crystal; case; theory; remark; mean adsorption energy per adsorbate (negative if bound) (0.6 per nm²) [eV]; mean adsorption energy per adsorbate (negative if bound) (1.3 per nm²) [eV]; mean adsorption energy per adsorbate (negative if bound) (1.9 per nm²) [eV]; mean adsorption energy per adsorbate (negative if bound) (2.5 per nm²) [eV]
an adlayer of chd on Rh(111); 1.57 nm² cell, chd: 1,3-cyclohexadiene; r2SCAN+rVV10//rev-vdW-DF2; "not checked against measurements; the slab's lower magnetic state isn't used"; -2.85; -2.80; -2.76; -2.69